Crystal	Symmetry	Functional	Remark	ΔE relative to the C2/m ordered structure (42% unlike pairs) [meV atom⁻¹]
Y3InN4 (yttrium indium nitride)	Cmmm	DFT-HSE06	doubtful: it includes the strain energy of another functional's geometry	2.446
ordered Mg0.75Zn0.25O	Cmmm	rigid-ion Morse (force field)	-	0.262
ordered Sc0.75In0.25N	C2/c	PET-OMat-S (machine-learned potential)	-	-0.447